Q: What does PET-MAD-S 1.6+D3(BJ) (machine-learned potential) give for Rb2WO4 (C2/m) (+0.75% biaxial strain parallel to (001))?
A: The energy relative to the unstrained cell is 0.444 meV/atom and the mean in-plane stress, positive in tension is 0.464 GPa.

Q: What does PBE+D3 give for TlGaAlP3 (Imm2) (remark: doubtful: it includes the strain energy of another functional's geometry)?
A: The formation energy is -0.3 eV/atom.

Task: estimate the r2SCAN result for a 2D sheet of MnCl2 (remark: not the ground state).
Answer: largest spin moment on one atom 4.465 μB

Q: What does PBE give for PtCoSi2 (Pmc21)?
A: The volume is 13 Å³/atom.

Task: estimate the LDA result for beta-Bi2Pd (ε_[110] = -3.6%, uniaxial).
Answer: lowest optical phonon at the zone centre (negative if imaginary) 34.43 cm⁻¹

Q: What does PBE give for Mn2Fe4HgGe (R-3m) (remark: not the ground state)?
A: The magnetic moment is 1.4 μB/atom.

Q: What does PBE give for NiO (Fm-3m) (+2.4% biaxial strain parallel to (001)) (remark: not the ground state; doubtful)?
A: The density is 6.649 g/cm³, the mean distance to the nearest neighbour is 2.012 Å, the shortest distance from Ni to its first shell of neighbours is 2.012 Å and the strain normal to the (001) plane is -4.266 %.
In the lab, unstrained NiO (Fm-3m) shows a density of 6.72 g/cm³ (298 K).

Task: estimate the TPSS result for CuPt-ordered In0.5Ga0.5Sb.
Answer: volume 33 Å³/atom